compound & space group & system & lab value & theory & result \\
\hline
magnesium zinc telluride (MgZnTe$_{2}$) & P3m1 & - & - & PBE+D3 & average volume per atom 30.7 A^3/atom \\
NbReTe4 & P-6m2 & - & - & rev-vdW-DF2 & density 8.441 g/cc; nearest-neighbor distance averaged over all atoms 2.754 Å; lattice parameter along the a axis 3.652 Å; c lattice constant 13.45 Å; average Te-site bond length (3 nearest neighbors) 2.754 Å \\
Sc2GaAl3N6 & Cm & +1% uniaxial strain along [001] & - & PBEsol & maximum distance from Al to its first-shell neighbors 1.985 Å; mean lateral strain ε$_{lat}$ -0.290 % \\
tetragonal rutile vanadium dioxide & - & antiferromagnetic order between adjacent (101) planes & - & PBE & density of electronic states g(E) within roughly 0.4 eV on either side of the Fermi level 0.779 states/eV per atom; maximum local spin moment 0.388 μ_B; relative energy vs. FM start 81.01 meV per V atom \\
ruthenium cobalt nickel silicide (RuCoNiSi$_{6}$) & P3m1 & +0.75% biaxial strain parallel to (0001) & - & PBEsol & density of electronic states g(E) within roughly 0.2 eV on either side of the Fermi level 0.330 states/eV per atom \\
O$_{8}$SiSn$_{3}$ & P2/m & at 20 gigapascals & - & r²SCAN & conduction-band effective mass 0.30 m_e \\
sodium lithium fluoride (NaLi$_{2}$F$_{3}$) & I4/mmm & - & - & SevenNet-l3i5 (machine-learned potential) & ΔE$_{f}$ -2.85 eV atom⁻¹ \\
rhombohedral barium titanate & R3m & at 10 gigapascals & BaTiO3 (tetragonal, P4mm) at ambient pressure: band gap = 3.2 eV & r²SCAN & calculated band gap 2.61 eV \\
alpha-O$_{8}$P$_{2}$Sr$_{3}$ & R-3m & - & - & PBEsol & conduction-band effective mass 0.44 m_e \\
hafnium titanium tin oxide (HfTiSn$_{2}$O$_{8}$) & P3m1 & - & - & PBE & calculated band gap 3.72 eV \\
Pt-Cu-Al compound PtCu$_{3}$Al$_{4}$ & P4/mmm & +3% biaxial strain parallel to (001), zero out-of-plane strain & - & PBE & density of electronic states g(E) within roughly 0.2 eV on either side of the Fermi level 0.261 states/eV per atom \\
BiNbBr8 & C2/m & - & - & LDA & average volume per atom 28.0 A^3/atom \\
Ge$_{2}$SbTe$_{5}$Y & P3m1 & - & - & GLLB-SC & conduction-band effective mass 0.29 m_e \\
magnesium mercury zinc telluride (MgHgZnTe$_{3}$) & Cm & - & - & MACE-MPA-0+D3(BJ) (machine-learned potential) & average volume per atom 32.3 A^3/atom \\
zinc chloride & - & 2D slab & - & PET-MAD-S 1.6 (machine-learned potential) & in-plane ⟨Y$_{2D}$⟩ 37.22 N/m \\
HfO$_{8}$Si$_{2}$Zr & I-4m2 & - & - & HSE06@PBE & calculated lowest direct band-gap energy E$_{dir}$ 7.229 eV \\